Task: estimate the DFT-r2SCAN result for Pt6MoTa (Pmm2).
Answer: elastic constant C11 461 GPa, elastic constant C12 179 GPa, elastic constant C13 210 GPa, elastic constant C22 493 GPa, elastic constant C23 198 GPa and elastic constant C33 452 GPa

Q: What does r2SCAN + spin-orbit coupling give for Sr2GeO4 (Fddd)?
A: The hole-band spin splitting is 0.00 meV, the valence-band linear Rashba/Dresselhaus spin-splitting coefficient is 0.00 eV Å, the conduction band spin-splitting energy is 0.00 meV and the conduction band spin splitting parameter αc is 0.00 eV Å.

Task: estimate the r2SCAN+U result for CuCo2(PO4)2 (P-1).
Answer: θCW -29 K

Q: What does r2SCAN+U give for Na3CuAsO7C (P21/m)?
A: The ⟨V_Bader⟩(Na) is 8.5 Å3, the ⟨V_Bader⟩(Cu) is 9.8 Å3, the ⟨V_Bader⟩(C) is 3.5 Å3, the ⟨V_Bader⟩(As) is 7.8 Å3 and the ⟨V_Bader⟩(O) is 15.7 Å3.

Task: estimate the DFT-r2SCAN result for Ir2Rh9Fe (P4/mmm).
Answer: ωp 4.67 eV, Fermi-surface rms average of vF 3.31 ×10⁵ m/s, electrical resistivity times electron MFP 8.29 ×10⁻¹⁶ Ω m², minimum plasma frequency 3.83 eV, Drude plasma energy (maximum over directions) 5.04 eV and resistivity–mean free path product along the best axis 7.31 ×10⁻¹⁶ Ω m²

Task: estimate the DFT-r2SCAN result for Sn4PdIr3Ba2 (P-4m2).
Answer: ωp 3.39 eV, Fermi-surface rms average of vF 3.92 ×10⁵ m/s, electrical resistivity times electron MFP 18.2 ×10⁻¹⁶ Ω m², minimum plasma frequency 1.69 eV, Drude plasma energy (maximum over directions) 3.98 eV and resistivity–mean free path product along the best axis 13.4 ×10⁻¹⁶ Ω m²

Task: estimate the DFT-r2SCAN result for In2Ni (Fddd).
Answer: electronic DOS at the Fermi energy 0.36 per eV per atom

Q: What does DFT-r2SCAN give for InPd4Mn (C2/m)?
A: The relative change in magnetic moment per unit volumetric strain, (dM/M)/(dV/V) is 0.26 and the inverse volume compressibility is 150 GPa.